Computed values

formula & symmetry & system & functional & remark & E$_{surf}$ [J/m²] \\
\hline
FeCoPt & Imm2 & (1 0 0)-oriented surface, 6.6-Å-thick slab & SevenNet-0 (machine-learned potential) & - & 2.04 \\
ordered In$_{0.6}$Ga$_{0.4}$P$_{0.8}$As$_{0.2}$ & R3m & (11$\bar{2}$0)-oriented surface, 8.2-Å-thick slab & DFT-LDA & doubtful: it includes the strain energy of another functional's geometry & 0.78 \\
MnP-type NiSi & Pnma & (100) surface, 7.8 Å film & GGA-PBE & - & 2.09 \\
ordered TiSe$_{0.5}$S$_{0.5}$ & P$\bar{6}$m2 & (11$\bar{2}$0)-oriented surface, 6.6-Å-thick slab & vdW-DF-cx & doubtful: it includes the strain energy of another functional's geometry & 1.40 \\